DFT results

OH-terminated a-SiO2, 4.1 OH/nm², etch step (*O)2Si(OH)2 + HF(g) + H2O(g) → (*O)SiF(OH)2 + *OH + H2O(g) (HF breaking the Si-O back bond, with H2O as the proton's relay), initial first coordination shell of one Si: four O neighbors at 1.60, 1.63, 1.64, 1.64 Å, in-plane cell area 1.45 nm² by transition-state theory on HSE06-D3(BJ)//r2SCAN+rVV10 (remark: r2SCAN+rVV10 missed its lab check on barriers; one patch of a glass that a learned potential made; one site of one small amorphous model; the surface is metastable, as it has a lower form) → log10 of the rate constant of crossing the barrier in s⁻¹ (from the adsorbed state, 25 °C) -6.1, log10 of the rate constant of crossing the barrier in s⁻¹ (from the adsorbed state, 250 °C) 1.4, log10 of the rate constant of crossing the barrier in s⁻¹ (from the adsorbed state, 600 °C) 5.3
AlN cluster model AlCl2(H2O)-NHAl(OH)2(H2O) in the intermediate state of its Al–N bond-breaking reaction with HCl in water, 3 further explicit waters, etchant at 1 mol/L, its parts already together, a path on which the metal first binds the new group; at this point: with the bond whole and a new group other than water on the metal by B3LYP-D4/C-PCM → Al-N distance (bond to the leaving group) 1.974 Å
tetragonal ZrSiO4 (zirconium orthosilicate) (space group No. 141), (H_i + H_i) complex, q = -1, S = 1/2, approximately C1 symmetry by r2SCAN on HSE06 geometries (remark: this charge is never the stable one) → net spin on all the H atoms 0.10 electrons, net spin on all the O atoms 0.16 electrons, net spin on all the Si atoms 0.02 electrons, net spin on all the Zr atoms 0.72 electrons
orthorhombic Hf0.5Zr0.5O2(100) film on an amorphous Al2O3 substrate, Hf atom (bonded to 6 O at 2.01 to 2.22 Å; 2.2 Å from the defect's centre; 1.1 Å into the orthorhombic Hf0.5Zr0.5O2 from the interface) at an O vacancy (charge +2; at the interface) in a stack by r2SCAN ΔSCF on HSE06 geometries (remark: atoms' shifts narrowly missed their lab check; one small model of the interface; the alloy is an ordered stand-in; the frozen core made Hf's shifts 21% too large in test molecules) → core-level Hf 4f binding-energy shift (relative to the mean line inside the orthorhombic Hf0.5Zr0.5O2 without the defect) 1.04 eV